DFT results

* Fe2PtPd (#123), +2.4% (001) biaxial strain, out-of-plane dimension fixed: EAM (force field) energy difference ΔE with respect to the unstrained lattice 18.81 meV per atom, mean biaxial stress (tension positive) 9.082 GPa
* YAgSe2 (#10), in the YAgS2 lattice: DFT-PBEsol frequency of the lowest Γ-point optical mode (negative values denote imaginary frequencies) 45.26 cm-1, average electronic part of the relative permittivity 9.826, directionally averaged long-wavelength refractive index 3.135
* ordered GaTe0.5S2.5 (#1): DFT-r2SCAN (remark: doubtful: two programs disagree under PBEsol) volumetric mass density 3.352 g/cm³, average nearest-neighbor distance 2.281 Å, cell parameter a 6.359 Å, average distance d_avg from Ga to the 4 nearest atoms 2.290 Å
* ordered TiTa0.5Nb1.5 (#65): DFT-PBEsol θ_D from elastic constants 232.5 K